DFT results

We ran PBEsol on Bi4As3S (space group Pm) and found that its density is 8.66 g/cm³, its formation energy ΔE_cp relative to the most competing phases is 45 meV atom⁻¹ and its Fermi-level density of states is 0.44 per eV per atom.
When Nb2NiAs (space group P21/m) is calculated with r2SCAN, the density is 8.63 g/cm³, the formation energy ΔE_cp relative to the most competing phases is 5 meV atom⁻¹, the cohesive energy per atom is 5.64 eV/atom and the Fermi-level density of states is 0.58 per eV per atom.
When In3SbTe3 (space group Cm) is calculated with r2SCAN+rVV10, the density is 5.60 g/cm³, the formation energy ΔE_cp relative to the most competing phases is 29 meV atom⁻¹ and the cohesive energy per atom is 2.95 eV/atom.
When Sr4Zn (space group I4/mmm) is calculated with r2SCAN, the density is 3.09 g/cm³, the cohesive energy per atom is 1.79 eV/atom and the Fermi-level density of states is 0.92 per eV per atom.
When MgZnSnO4 (space group Imma) is calculated with r2SCAN+rVV10, the density is 5.69 g/cm³, the formation energy ΔE_cp relative to the most competing phases is -11 meV atom⁻¹ and the cohesive energy per atom is 4.81 eV/atom.
We ran r2SCAN on Er2O2Te (space group I4/mmm) and found that its density is 8.88 g/cm³ and its formation energy ΔE_cp relative to the most competing phases is -103 meV atom⁻¹.
When BaPtIn3 (space group I4mm) is calculated with r2SCAN, the density is 8.35 g/cm³, the formation energy ΔE_cp relative to the most competing phases is 9 meV atom⁻¹, the cohesive energy per atom is 3.67 eV/atom and the Fermi-level density of states is 0.48 per eV per atom.
When Ge2Te3 (space group R-3m) is calculated with vdW-DF3-opt2, the density is 6.47 g/cm³, the formation energy ΔE_cp relative to the most competing phases is 48 meV atom⁻¹ and the Fermi-level density of states is 0.60 per eV per atom.
We ran rev-vdW-DF2 on PtSbTe (space group P213) and found that its density is 10.20 g/cm³ and its Fermi-level density of states is 0.46 per eV per atom.
When Pb4As3 (space group R-3m) is calculated with optB86b-vdW, the density is 8.77 g/cm³, the formation energy ΔE_cp relative to the most competing phases is 11 meV atom⁻¹ and the Fermi-level density of states is 0.34 per eV per atom.
When DyYO3 (space group C2) is calculated with r2SCAN, the density is 6.67 g/cm³ and the formation energy ΔE_cp relative to the most competing phases is 0 meV atom⁻¹.
When TiMo(PO4)3 (space group R3c) is calculated with r2SCAN, the density is 3.09 g/cm³, the formation energy ΔE_cp relative to the most competing phases is 24 meV atom⁻¹ and the cohesive energy per atom is 5.69 eV/atom.
We ran r2SCAN on Sc3ZnO (space group Pm-3m) and found that its density is 4.37 g/cm³, its formation energy ΔE_cp relative to the most competing phases is -53 meV atom⁻¹, its cohesive energy per atom is 4.80 eV/atom and its Fermi-level density of states is 0.42 per eV per atom.
When Li6Si2O7 (space group P-421m) is calculated with r2SCAN+rVV10, the density is 2.46 g/cm³, the formation energy ΔE_cp relative to the most competing phases is 17 meV atom⁻¹ and the cohesive energy per atom is 5.26 eV/atom.
We ran r2SCAN on WGeAs (space group C2/m) and found that its density is 10.87 g/cm³, its formation energy ΔE_cp relative to the most competing phases is 48 meV atom⁻¹, its cohesive energy per atom is 4.91 eV/atom and its Fermi-level density of states is 0.11 per eV per atom.
We ran r2SCAN on Cs2PdC2 (space group P-3m1) and found that its density is 4.47 g/cm³, its formation energy ΔE_cp relative to the most competing phases is 2 meV atom⁻¹ and its cohesive energy per atom is 4.19 eV/atom.